F on O's site next to a vacancy of La in rhombohedral LaAlO3 (R-3c) (in its lowest form at each charge) was studied in HSE06 (remark: rough, as the host's stress is far from linear; the supercell may bias an open shell's anisotropy; it may have changed its form; not checked against measurements), where its strain-induced shift in formation energy for the lowest-energy defect orientation, uniaxial stress along [100], +1% strain, q = 0 equals 20 meV.